Simulation summary

When the point defect V$_{Mo}^{0}$ (site 1 of 2) in orthorhombic NbWMo$_{2}$Se$_{8}$ (space group Pmm2) (24-atom cell, from the pure elements) is calculated with r2SCAN+D3(BJ), the ΔE$_{f}$ is 5.61 eV.

We ran vdW-DF-C09 on the point defect Li$_{Nb}^{0}$ in rhombohedral Li$_{2}$TaNbO$_{6}$ (space group R3) (40-atom cell, from the pure elements) (remark: doubtful: it includes the strain energy of another functional's geometry) and found that its ΔE$_{f}$ is 12.72 eV.

When monoclinic ordered Sn$_{0.2}$Ge$_{0.8}$Te(010) surface (space group Cm) (4.2 Å film) is calculated with PBE (remark: doubtful: it includes the strain energy of another functional's geometry), the surface energy σ is 0.14 J/m².

When beta-manganese pyrovanadate(010) surface (12.8 Å film) is calculated with r2SCAN, the mean nearest-neighbour (NN) spacing is 1.776 Å, the separation of the film's two opposite outermost atomic planes is 11.73 Å and the shortest interatomic contact is 1.697 Å.